MgIn2S4 [I41/amd], Se substituting for S, 1 in 16
functional: DFT (PBEsol)
length of lattice vector a: 7.634 Å
unit-cell parameter c: 10.78 Å
average distance from the impurity site to the 4 nearest atoms: 2.666 Å
ΔV_atom/V_atom: 0.921 %

BaMn2As2 [I4/mmm], Pb substituting for As, 1 in 10
functional: DFT (PBE)
remark: not the ground state
length of lattice vector a: 3.937 Å
unit-cell parameter c: 13.63 Å
average distance from the impurity site to the 4 nearest atoms: 2.660 Å
ΔV_atom/V_atom: 3.033 %

HgCd2S2Se [P3m1]
functional: DFT (PBE)
length of lattice vector a: 4.272 Å
unit-cell parameter c: 10.48 Å

zinc-blende BeS [F-43m], As substituting for S, 3.7% As
functional: DFT (r2SCAN)
length of lattice vector a: 4.881 Å
average distance from the impurity site to the 4 nearest atoms: 2.208 Å
ΔV_atom/V_atom: 0.750 %

InGaPSb [R3m]
functional: DFT (PBE)
length of lattice vector a: 4.286 Å
unit-cell parameter c: 21.43 Å

WRuSi [P31m], aluminum substitutional on silicon (3-fold site), sublattice concentration 1/9
functional: DFT (r2SCAN)
length of lattice vector a: 6.219 Å
unit-cell parameter c: 3.762 Å
average distance from the impurity site to the 3 nearest atoms: 2.412 Å
ΔV_atom/V_atom: 0.475 %

Sn2S2SeTe [Cm]
functional: rVV10
length of lattice vector a: 25.36 Å
unit-cell parameter b: 3.889 Å
unit-cell parameter c: 6.794 Å
theoretical density: 5.221 g/cc
average nearest-neighbor distance ⟨dNN⟩: 2.739 Å
conventional unit-cell parameter β: 105.3 deg

Pt2TiAl6 [C2/m], lead substitutional on aluminum (4-fold site), sublattice concentration 1/24
functional: DFT (PBE)
length of lattice vector a: 5.862 Å
unit-cell parameter b: 5.873 Å
unit-cell parameter c: 10.35 Å
average distance from the impurity site to the 4 nearest atoms: 2.723 Å
ΔV_atom/V_atom: 1.975 %

ZrMoN2 [P-6]
functional: DFT (PBE)
length of lattice vector a: 5.264 Å
unit-cell parameter c: 5.874 Å

2H-SiC, antimony substitutional on silicon, 25% Sb doping, -0.75% biaxial strain in the (0001) plane
functional: DFT (PBEsol)
length of lattice vector a: 3.052 Å
unit-cell parameter c: 5.776 Å
average distance from the impurity site to the 4 nearest atoms: 2.315 Å
ΔV_atom/V_atom: 13.90 %

Cd3HgZn2S6 [Cm], magnesium substitutional on cadmium (site 2 of 3), sublattice concentration 1/9
functional: DFT (r2SCAN)
length of lattice vector a: 14.97 Å
unit-cell parameter b: 4.018 Å
unit-cell parameter c: 9.658 Å
average distance from the impurity site to the 4 nearest atoms: 2.432 Å
ΔV_atom/V_atom: -0.679 %

SnGe [R-3m], antimony substitutional on tin, sublattice concentration 1/14
functional: DFT (PBE)
length of lattice vector a: 4.416 Å
unit-cell parameter c: 21.69 Å
average distance from the impurity site to the 4 nearest atoms: 2.813 Å
ΔV_atom/V_atom: 0.518 %